Calculated properties

AgIn3As2Se2 in P-4m2 by DFT-r2SCAN → bulk modulus 54 GPa
BaSbAs in P21/m, monoclinic by SevenNet-0 (machine-learned potential) → bulk modulus 30 GPa
Al6Sn5 in R-3c, rhombohedral by DFT-PBEsol → bulk modulus 55 GPa
BeHgZnTe3 in Imm2, orthorhombic by MACE-MPA-0 (machine-learned potential) → bulk modulus 48 GPa
SrSc2TiO6 in P-3m1 by PET-OMat-S (machine-learned potential) → bulk modulus 134 GPa
Ta2AgCu5 in P4/mmm, tetragonal by DFT-PBEsol → bulk modulus 191 GPa
Li2TlCl3 in Immm, orthorhombic by DFT-PBEsol → bulk modulus 29 GPa
TiNb3Al4 in Pm, monoclinic by DFT-PBEsol → bulk modulus 144 GPa
PdCu2Sn4 in R-3m, rhombohedral by DFT-HSE06 → bulk modulus 81 GPa
TiPtS2Se2 in Cm by PET-MAD-S 1.6+D3(BJ) (machine-learned potential) → bulk modulus 41 GPa
MoSeTe in Pm, monoclinic by HSE06+D3(BJ) → bulk modulus 61 GPa
Ti2Nb3Fe in R-3m, rhombohedral by PET-OMat-S (machine-learned potential) → bulk modulus 158 GPa
Co2PtNiAl2 in P4mm, tetragonal by DFT-PBEsol → bulk modulus 204 GPa
Ti3ZnN in P63/mmc by DFT-PBEsol → bulk modulus 147 GPa
Hf2V3Cu in R-3m, rhombohedral by MACE-MPA-0 (machine-learned potential) → bulk modulus 122 GPa
SrGa2Po4 in I422, tetragonal by PET-MAD-S 1.6 (machine-learned potential) → bulk modulus 27 GPa
TiNiSi in P4/nmm, tetragonal by DFT-PBEsol → bulk modulus 177 GPa
Pt4NbW3 in I4/mmm, tetragonal by DFT-PBEsol → bulk modulus 307 GPa
MgAg2SiSSe3 in Cm by DFT-PBEsol → bulk modulus 59 GPa
V4GaSn in P4/mmm, tetragonal by DFT-HSE06 → bulk modulus 173 GPa
ordered In0.5Al0.5O in Pna21, orthorhombic by DFT-PBEsol → bulk modulus 32 GPa
NbWMo2 in F-43m, cubic by DFT-HSE06 → bulk modulus 272 GPa
TiAgBr6 in P-1, triclinic by DFT-PBEsol → bulk modulus 12 GPa
YTiB4 in P6/mmm by HSE12 → bulk modulus 218 GPa
Ba2CoAuN in P4/mmm, tetragonal by PET-OMat-S (machine-learned potential) → bulk modulus 62 GPa
ZrNiSi4 in R-3m by PET-OMAD-S (machine-learned potential) → bulk modulus 132 GPa
ordered Al0.5Ga0.5 in P-6m2, hexagonal by DFT-PBEsol → bulk modulus 69 GPa
InZrCu4 in F-43m, cubic by PET-OMat-S (machine-learned potential) → bulk modulus 121 GPa
Pt3Ag2Cu in P-3m1, trigonal by DFT-PBEsol → bulk modulus 207 GPa
RuCu in P4mm, tetragonal by PET-OMat-S (machine-learned potential) → bulk modulus 191 GPa
Sc2ZrPt3 in Immm, orthorhombic by SevenNet-l3i5 (machine-learned potential) → bulk modulus 146 GPa
NiPtAs2 in P-3m1, trigonal by SevenNet-0 (machine-learned potential) → bulk modulus 141 GPa